Computed values

GaB3As3Sb in Pmm2, Sn substituting for B (site 2 of 3), 1 in 12
functional: PET-MAD-S 1.6 (machine-learned potential)
substitutional energy: 1.12 eV

Ge₅Si₃ in Pmm2, orthorhombic, Ga replacing Ge (next to 4 Ge), 1 out of 20
functional: PET-OMat-S (machine-learned potential)
substitutional energy: 0.17 eV

Nb₃CN₂ in P6̄m2, hexagonal, Hf replacing Nb (next to 3 C and 3 N), 1 out of 12
functional: SevenNet-0 (machine-learned potential)
substitutional energy: -0.94 eV

SnGe₂ in P3m1, trigonal, B replacing Ge (next to 4 Ge), 1 out of 16
functional: PET-OMAD-S (machine-learned potential)
substitutional energy: 1.31 eV